[DFT (PBEsol)] beta-BaZrP2O8 (remark: without LO-TO splitting): highest Γ-point phonon frequency = 1171 1/cm
[hybrid DFT (HSE06)] monoclinic ordered Al0.25In0.75Sb0.25As0.75 in Pm: m_e* = 0.05 mₑ
[PET-OMat-S (machine-learned potential)] HfMo2C2N in P3m1: average volume per atom = 11 Å^3/atom
[DFT (PBEsol)] cubic cesium potassium antimonide (remark: without LO-TO splitting): highest Γ-point phonon frequency = 110 1/cm